* Si2* dissociation to 2 Si* on Rh(211): rev-vdW-DF2 (remark: not checked against measurements; an adsorbate's atoms are at most weakly bonded to each other) ΔE_rxn (species adsorbed separately) -0.27 eV
* the aqueous cleavage of the Si-O bond of Si(OH)2-O in the ring Si(OH)2O(SiH2O)2 (a cluster model of strained SiO2) by HF with H3O⁺, 3 further explicit waters, etchant at 1 mol/L, its parts already together, associative path: B3LYP-D4/C-PCM (remark: this method missed its lab check) Gibbs free energy rise ΔG (25 °C, between the two barrier-defining points of ωB97M-V) 62.8 kJ/mol
* O vacancy in amorphous In–Ga–Zn–O with a cation ratio In:Ga:Zn of 5:1:6, 162-atom sample no. 6, Fermi level at the conduction band minimum, against ½O2: r²SCAN (remark: a learned potential made the glass; not checked against measurements) E_form,min + E_mig (long-range), charge +2 2.80 eV
* amorphous form of AlF3, reaction Al* + F* + HBr(g) → AlBr* + HF(g) at a top Al atom (originally bonded to 5 F), 1.39 nm² cell: RPBE//r²SCAN+rVV10 (remark: not checked against measurements; one site of one small amorphous model) reaction energy for uptake of the ligand 0.37 eV
* a-In–Ga–Zn–O with cation ratio In:Ga:Zn = 1:2:1, O atom (bonded to 1 In and 2 Ga; 3.40 Å from the defect) at an O vacancy (charge 0; the missing O was bonded to 3 Ga; nearest metals Ga at 1.5 Å, Ga at 1.7 Å, Ga at 2.6 Å, Ga at 3.4 Å and Zn at 3.4 Å): LAK on r²SCAN geometries (remark: such values missed their lab check; a learned potential made the glass) C_Q(¹⁷O) 4.81 MHz
* α-cristobalite SiO2(101) (4.9 single silanols/nm²), ordered monolayer of the silanetriol C12H12O3Si (O-H* + R-Si(OH)3 → O-Si(OH)2R* + H2O, R = biphenyl-4-yl): r²SCAN+rVV10 on rev-vdW-DF2 geometries (remark: this kind of calculation missed its lab check; the silanes aren't cross-linked; at one density or more, includes a rearrangement of the surface) grafting density σ with the lower energy per molecule (tested at 2.45 and 4.9) 2.45 molecules/nm²
* reaction Mo(N(CH3)2)4* + H* → Mo(N(CH3)2)3* + HN(CH3)2* on Si-terminated Mo3Si(110): RPBE//rev-vdW-DF2 (remark: this method puts whole depositions too far uphill; an adsorbed state has a lower form, perhaps behind a barrier) ΔE_rxn (species adsorbed separately) -1.97 eV
* a-In–Ga–Zn–O with cation ratio In:Ga:Zn = 4:2:3, 13 non-hydroxyl O atoms (those within 4 Å of the defect) at interstitial H (charge +1; as a hydroxyl; nearest metals Ga at 2.5 Å, In at 2.5 Å, In at 2.6 Å, Ga at 2.7 Å and In at 2.8 Å): r²SCAN (remark: not checked against measurements; a learned potential made the glass; without the cell's charged background, about 0.2 eV higher per unit of positive charge) average defect-induced change in the initial-state O 1s binding energy of the same atoms 0.11 eV
* Rh(C2H4)Cp adsorbed on Si-terminated MnP-type RhSi(011) (axes b < a < c): optB88-vdW//rev-vdW-DF2 (remark: the same calculation in rev-vdW-DF2 missed its lab check) formation energy referenced to solid Rh and gas-phase CH4 and H2 6.40 eV
* zinc-blende InP (F-43m), interstitial H, in its lowest form at each charge: HSE06 (remark: a charge isn't stable at this strain) defect level E(+1/-1) − Ev, hydrostatic strain with ΔV/V₀ = +1.5% 1.361 eV, defect level (+1/-1) above Ev with +2% biaxial strain in the (001) plane, in the energetically preferred orientation 1.254 eV, (+1/-1) charge transition level above the VBM at +1% strain under uniaxial stress along [110], most favorable defect orientation 1.304 eV
* lanthanum-doped Hf0.5Zr0.5O2 in the polar Pca2_1 phase, La on 12.5% of cation sites with compensating V_O on 3.12% of O sites, (111) film at 0% biaxial strain, one quasi-random Hf14Zr14La4O62 cell, single domain, axis 1 the long one and 3 along the polarization as counted from fluorite: r²SCAN+rVV10 unrelaxed-ion elastic constant C33 413 GPa
* lanthanum and tantalum co-doped Hf0.5Zr0.5O2, monoclinic P21/c polymorph, 6.25% and 6.25% of cation sites respectively, clamped to the polar phase's (001) plane at 0% biaxial strain, in its own lowest orientation, one quasi-random Hf14Zr14La2Ta2O64 cell: r²SCAN+rVV10 mean qB(La) 2.14 e, mean qB(Hf) 2.72 e, mean qB(Zr) 2.68 e, mean qB(Ta) 3.03 e, mean qB(O) -1.34 e
* originally adsorbate-free amorphous InGaZnO4 following oxygen-to-fluorine exchange (1.7 O removed per nm², 2 F added per O removed), 1.16 nm² cell: r²SCAN+rVV10 (remark: one patch of a glass that a learned potential made) highest occupied state of the slab relative to the vacuum level -7.38 eV, E_CBM − E_vac of the slab -5.46 eV
* gaseous Rh(C2H4)2, name: bis(ethylene)rhodium: ωB97M-V without VV10//ωB97X-D3(BJ) (remark: not checked against measurements) orientationally averaged static electronic polarizability 13.2 Å^3
* amorphous HfO2 on amorphous InGaZnO4, O atom (bonded to 1 Zn at 2.01 Å, 1 In at 2.06 Å and 2 Hf at 2.23 to 2.58 Å; 0.5 Å into the amorphous InGaZnO4 from the interface) in a stack: HSE06 ΔSCF (remark: atoms' shifts narrowly missed their lab check; one small model of the interface) O 1s binding energy shift relative to the average inside the amorphous InGaZnO4 -0.73 eV
* N-decorated O vacancy near the interface of amorphous Al2O3 on amorphous InGaZnO4, 1.2 Å into the amorphous Al2O3 from interface 1: HSE06 (remark: one site in one model; a metastable level; includes a wider rearrangement of the stack; an unsure charge correction; this method missed its lab check) trap energy ET − EV for the +4/+3 transition, with respect to the a-InGaZnO4 valence band 1.47 eV
* bare (110) face of tungsten, bis(cyclopentadienyl)dimethylhafnium adsorbed on a full inhibitor layer of (dimethylamino)trimethylsilane (bound by SiMe3(NMe2) → SiC5H14N* + ½ H2; 2.0 per nm²), less one molecule per cell,, 1.48 nm² cell: r²SCAN+rVV10 (remark: not checked against measurements) molecular ΔE_ads (negative for binding) -1.90 eV
* Ta(NMe2)5 adsorbed on bare Si(100), with buckled dimers (p(2×2)), coverage 0.85 per nm², reacted: split into TaC6H18N3 (on Si) and 2 × C2H6N (on Si), 2 Ta-N bonds opened: r²SCAN+rVV10 (remark: this method missed its lab check; other products may be lower) reactive chemisorption energy, gas-phase reference (negative = exothermic) -3.73 eV
* bare (111) face of copper, RuO4 adsorbed on a full inhibitor layer of butylamine (bound by BuNH2 → C4H10N* + ½ H2; 6.1 per nm²), 1.48 nm² cell: transition-state theory on rev-vdW-DF2//r²SCAN+rVV10 (remark: not checked against measurements; it binds more strongly between the inhibitors; the adsorbed precursor is ionized, so this holds only at about one per cell; with estimated vibrations) Arrhenius Ea for molecular desorption at 250 °C 0.62 eV, log10 k_des (k_des in s⁻¹) for desorption of the intact molecule at 150 °C 8.0, log10 k_des (k_des in s⁻¹) for desorption of the intact molecule at 250 °C 9.4, log10 k_des (k_des in s⁻¹) for desorption of the intact molecule at 350 °C 10.4
* adlayer of atomic Si on Si-terminated ZrSi2(021) (axes c < a < b), 0.92 nm² cell: r²SCAN+rVV10//rev-vdW-DF2 (remark: not checked against measurements) adsorbate formation energy averaged over the layer, 1.1 nm⁻², with chemical potentials set by SiH4(g) and H2(g) -0.41 eV, adsorbate formation energy averaged over the layer, 6.6 nm⁻², with chemical potentials set by SiH4(g) and H2(g) -0.35 eV, adsorbate formation energy averaged over the layer, 10.9 nm⁻², with chemical potentials set by SiH4(g) and H2(g) -0.18 eV, adsorbate formation energy averaged over the layer, 15.3 nm⁻², with chemical potentials set by SiH4(g) and H2(g) -0.12 eV, adsorbate formation energy averaged over the layer, 16.4 nm⁻², with chemical potentials set by SiH4(g) and H2(g) -0.13 eV, adsorbate formation energy averaged over the layer, 17.5 nm⁻², with chemical potentials set by SiH4(g) and H2(g) 0.02 eV
* iodine substituting for a single silicon atom 3.1 Å beneath the nickel-terminated (100) surface of delta-Ni2Si, axes b < a < c: BEEF-vdW on rescaled rev-vdW-DF2 geometries (remark: the same calculation in rev-vdW-DF2 missed its lab check on pure metals; the clean slab may be magnetic; metastable, as a structure with a displaced host atom lies lower) formation energy of substitutional I on the Si site relative to HI(g) − 1/2 H2(g) and Si(s) 4.08 eV
* BaAg5 (P6/mmm, #191): r²SCAN (remark: not checked against measurements) resistivity–mean free path product for transport along a, constant-λ approximation 21.0 ×10⁻¹⁶ Ω m², ρ₀λ product along c (constant mean free path approximation) 8.97 ×10⁻¹⁶ Ω m², directionally averaged resistivity–mean free path product, constant-λ approximation 14.5 ×10⁻¹⁶ Ω m²
* CpH adsorbed on Si-terminated PtSi(011) (axes b < a < c): detailed balance with unit sticking on RPBE//rev-vdW-DF2 (remark: the same calculation in rev-vdW-DF2 missed its lab check on binding energies) log10 of the rate constant for desorption in s⁻¹ at 200 °C 6.6, log10 of the rate constant for desorption in s⁻¹ at 300 °C 8.6, log10 of the rate constant for desorption in s⁻¹ at 400 °C 10.0
* indium gallium oxide (amorphous, 1 In per 5 Ga), Ga atom (bonded to 4 O; 3.94 Å from the defect) at interstitial H (charge -1; as H on metal; nearest metals Ga at 1.6 Å, In at 2.5 Å, Ga at 3.0 Å, Ga at 3.2 Å and Ga at 3.5 Å): LAK on r²SCAN geometries (remark: such values missed their lab check; a learned potential made the glass; usually not the lowest form at this charge; the sign means little, as η is near 1) ⁷¹Ga QCC (C_Q) 14.5 MHz